DFT results

Calculations on the neutral La vacancy (VLa) (site 2 of 2) in La₃CaTe₄ in P6₃/mmc (64-site supercell) with DFT (r2SCAN) yield a density of states within about 0.4 eV of the Fermi level of 0.535 states/eV per atom. With SevenNet-l3i5 (machine-learned potential), we obtain for CuSr₂ in C2/m a formation energy of -0.1 eV/atom.